Computed values

amorphous HfO2 with 6.7 F per nm², surface Hf atom (bonded to 5 O and F, and to F of the adsorbate; 3.2 Å below the adsorbate-free surface's top heavy atom; one of 2 alike) beside reacted XeF2 (split into Xe (with no bond to the surface) and 2 × F (on Hf)), coverage 0.84 per nm² / HSE06 ΔSCF on r2SCAN+rVV10 geometries (remark: its lab check passed, but had no case like this; one small patch, and a learned potential made the glass; the surface is metastable, as it has a lower form; other products may be lower; less sure for a transition metal in a compound) / EB(Hf 4f7/2) − EB(substrate Hf 4f7/2) 0.43 eV